Simulation summary

Formula & Case & Theory & Remark & Result \\
\hline
Ge vacancy near the HfO$_2$/Ge(001) interface & 4.7 Å into the germanium beneath its HfO$_2$-covered top (001) surface (interface 1), position bonded to 4 Ge & HSE & one site in one model; one charge is only metastable; this method missed its lab check & trap energy E$_T$ − E$_V$ for the +2/+1 transition, referenced to the Ge valence band -0.34 eV; (+2/+1) charge transition level below the CBM of Ge 1.00 eV; +2/+1 trap level above the valence band edge of amorphous HfO$_2$ 1.49 eV; trap level (+2/+1) below E$_C$ of a-HfO$_2$ 4.06 eV; trap energy E$_T$ − E$_V$ for the +1/0 transition, referenced to the Ge valence band -0.26 eV; (+1/0) charge transition level below the CBM of Ge 0.92 eV \\
Ge-Ge + N complex at a regular bond near the GeO$_2$/Ge(001) interface & z = 1.1 Å into Ge, with z = 0 at interface 1 & HISS & one site in one model; the defect moves or rebonds away from this site; a nearby site is lower; a lower state of another sort isn't counted; includes a wider rearrangement of the stack; the same calculation in HSE06 missed its lab check & trap energy E$_T$ − E$_V$ for the +1/-1 transition, referenced to the Ge valence band 0.55 eV \\
interstitial H near the interface of Al2O3 on Ge(001) & 3.9 Å into the Ge from interface 1, the upper (001) face of Ge against Al2O3, bonded to 2 Ge at charge +1, bonded to 1 Ge at charge -1 & TASK & one site in one model; a metastable level in HSE06; the same calculation in HSE06 missed its lab check & trap energy E$_T$ − E$_V$ for the +1/0 transition, referenced to the Ge valence band 0.31 eV; trap energy E$_T$ − E$_V$ for the 0/-1 transition, referenced to the Ge valence band 0.35 eV \\
near-interface H interstitial in SiO$_2$/Ge(001) & site in a-SiO$_2$ at 1.0 Å from interface no. 2, bound to 1 O in the +1 state and to 1 Ge in the -1 state & HSE & one site in one model; a metastable level; its rebonding leaves an atom further out short of a bond; the H stays a proton, with its electrons on the stack's own atoms; its depth differs with its charge; this method missed its lab check & trap energy E$_T$ − E$_V$ for the 0/-1 transition, referenced to the Ge valence band 0.33 eV; (0/-1) charge transition level below the CBM of Ge 0.34 eV; 0/-1 trap level above the valence band edge of amorphous SiO$_2$ 4.06 eV; trap level (0/-1) below E$_C$ of a-SiO$_2$ 3.41 eV \\